Formula  Space group  Functional  Static k value
trigonal Na₃ReO₅  P3₁21, #152  DFT-r2SCAN  10.2